Calculated properties

According to hybrid DFT (HSE06), a neutral phosphorus self-interstitial in Na₃POS₃ [Cmc2₁] (32 atoms per supercell) has a calculated maximum gap around the Fermi energy of 1.846 eV, a calculated energy of the lowest unoccupied state relative to the highest occupied state of 1.846 eV, a net spin magnetic moment per cell of 1 μB and a highest spin moment of any atom of 0.250 μB.
At the DFT (PBEsol) level, the (11-20) face of BaZrO₃ [R-3c] (8.9 Å thick film) shows a specific surface energy of 1.2 J m-2.
At the DFT (PBEsol) level, germanium-site aluminum in YMnGeO₅ [P-1] (site fraction 1/4) shows a net spin magnetic moment per cell of 1 μB and a highest spin moment of any atom of 3.143 μB.
According to hybrid DFT (HSE06), the (10-10) face of Au₃Bi₅Sb [P31m] (17.6 Å thick film) has a calculated E_gap of 0.0 eV.
At the DFT (r2SCAN) level, In₃AlN₄ [Amm2] shows a unit-cell parameter a of 3.412 angstrom, a unit cell dimension b of 6.858 angstrom and a lattice parameter c of 9.706 angstrom.
According to DFT (r2SCAN), CsNaLaRuO₆ [F-43m] has a volume of 16 Å3/atom.
According to hybrid DFT (HSE06), LiBaAs [P-6m2] has a calculated maximum gap around the Fermi energy of 1.231 eV and a calculated energy of the lowest unoccupied state relative to the highest occupied state of 1.231 eV.
At the DFT (r2SCAN) level, Sn substituting for Si (site 4 of 4) in Si7C2Ge5 [C2] (1 in 21) shows a calculated maximum gap around the Fermi energy of 0.686 eV and a calculated energy of the lowest unoccupied state relative to the highest occupied state of 0.686 eV.
At the DFT (r2SCAN) level, aluminum-site gallium (site 2 of 3) in TaIr₄Al₅ [P4/mmm] (site fraction 1/20) shows a ΔE_sub of 0.7 eV.
At the DFT (PBEsol) level, a neutral As vacancy (next to 1 Al and 3 Ga) in Ga2AlNAs2 [Cm] (36-atom cell, from the pure elements) shows a defect formation energy of 2.7 eV.
According to r²SCAN+SOC, LaAg₂Zn [R-3m] has a density of states within about 0.2 eV of the Fermi energy of 0.699 states/eV per atom and a ⟨vF⟩ of 4.860 10⁵ m/s.
At the DFT (PBEsol) level, manganese-site copper in TiMn₂Al [P4/mmm] (site fraction 1/16) shows a density of states within about 0.4 eV of the Fermi energy of 0.722 states/eV per atom, a spin polarization near the Fermi level of -50.60 %, a net spin magnetic moment per cell of 19.64 μB and a highest spin moment of any atom of 1.838 μB.
According to AM05, the (100) face of CdHg₂Zn₂Te₅ [C2] (5.0 Å thick film) (remark: doubtful: it includes the strain energy of another functional's geometry) has a specific surface energy of 0.3 J m-2.
According to PET-OMat-S (machine-learned potential), the (001) face of BaHfS₃ [Pnma] (13.8 Å thick film) has a specific surface energy of 0.5 J m-2.
According to r²SCAN+D3(BJ), the (10-11) face of MgHfO₃ [R-3] (17.5 Å thick film) has an ionisation energy of 6.5 eV.
At the DD-r²SCANH level, a neutral Ar interstitial in CaWO4 [P2/c] (24-atom cell) shows a calculated maximum gap around the Fermi energy of 5.618 eV and a calculated energy of the lowest unoccupied state relative to the highest occupied state of 5.618 eV.
According to DFT (PBEsol), YCu4Ga2 [I4/mmm] (remark: doubtful: two programs disagree under PBEsol) has an extinction coefficient at 589 nm of 3.497.
According to r²SCAN+rVV10, a neutral missing tantalum atom in TaNbRu₄Co₂ [P4/mmm] (32 atoms per supercell) has a density of states within about 0.4 eV of the Fermi energy of 1.166 states/eV per atom.
At the hybrid DFT (HSE06) level, the (100) face of YCoGe₂ [Cmcm] (10.2 Å thick film) shows a workfunction of 4.1 eV.
According to BEEF-vdW, a neutral Sb interstitial in CsKAgSb [P21/m] (32-atom cell) has a net spin magnetic moment per cell of 1 μB and a highest spin moment of any atom of 0.141 μB.
According to DFT (r2SCAN), S substituting for Se in AgAl3As2Se2 [P-4m2] (1 in 8) has a unit-cell parameter a of 3.981 angstrom, a lattice parameter c of 11.90 angstrom, a ⟨d⟩ from the doped site to its 4 NNs of 2.426 angstrom and a ΔV/V (per-atom volumes) of -0.921 %.
According to hybrid DFT (HSE06), Sb5Se5S2 [C2/m] (remark: doubtful: it includes the strain energy of another functional's geometry) has a heat of formation of -0.1 eV per atom.
According to DFT (LDA), chalcopyrite ZnGeAs2 [I-42d] has a heat of formation of -0.1 eV per atom. Experimentally, it has a formation enthalpy of -73.2 kJ/mol.
At the MACE-MPA-0 (machine-learned potential) level, the (11-20) face of SrAg₂SeTe [P3m1] (9.0 Å thick film) shows a specific surface energy of 0.4 J m-2.